Ag$_2$O$_4$V (Imma, No. 74) by r²SCAN => theoretical band gap 0.36 eV
GeHf$_2$O$_6$ (C2/c, No. 15), start: r²SCAN by GW (G₀W₀@r2SCAN) => theoretical band gap 6.75 eV
ordered CsBa$_{0.5}$Ca$_{0.5}$Sb (P4/nmm, No. 129) by HSE06 => theoretical band gap 1.71 eV
rock-salt SnS (Fm-3m) by HSE06 => theoretical band gap 0.00 eV; vs experimental value: SnS (Pnma): band gap 1.1 eV